With r²SCAN, we obtain for S at the Σ27 (115)[1-10] symmetric tilt grain boundary in fcc Cu (substituting for Cu, 1.0 solute atoms per nm²) (remark: may depend on the cell's size) a minimum S-Cu distance of 2.42 Å, a sulfur solute charge by Bader partitioning of -0.75 e and a change in grain boundary normal expansion with respect to the clean boundary of 0.02 Å.